Simulation summary

Formula  Space group  Theory  Elastic constant C44 [GPa]  Poisson's ratio (Hill average)  Longitudinal speed of sound in a polycrystal [km/s]  Transverse speed of sound in a polycrystal [km/s]  Elastic Debye temperature [K]
Y3Co2Zn  P4/mmm, #123  PET-OMat-S (machine-learned potential)  28.09  0.320  4.141  2.131  261.1
Ti2SnN  P63/mmc, #194  PET-OMAD-S (machine-learned potential)  78.06  0.305  5.748  3.045  420.5
BaAl2Ti2O8  P-3  SevenNet-l3i5 (machine-learned potential)  22.44  0.322  5.718  2.933  381.0
MgIn2SnO6  R3, #146  DFT-PBEsol  68.64  0.301  6.218  3.316  482.4